Simulation summary

formula; system; theory; E_f [eV atom⁻¹]
ReWSe4; 2D sheet; optB88-vdW; -0.23